Computed values

The Mo_W–P_Se complex in 2H-WSe2 (2H polytype, at the measured lattice, charge -1, atom: Se with 1 Mo at 2.52 Å and 2 W at 2.52 Å, 2.5 Å from the defect) was studied in r2SCAN, where its QTAIM atomic charge of Se in the ground state equals -0.54 e and its change in Se Bader charge relative to the perfect crystal equals 0.00 e.